* orthorhombic Ca2GaAlO5 [Ima2], (110)-oriented surface: r2SCAN surface formation energy 1.46 J m-2